First-principles data

Crystal	Space group	System	Method	Computed lowest direct band-gap energy E_dir [eV]
GeBr4	I-42m	on the lattice of SiBr4	rev-vdW-DF2	2.628
MgCd4ZnTe6	P3m1	-	HSE06	1.728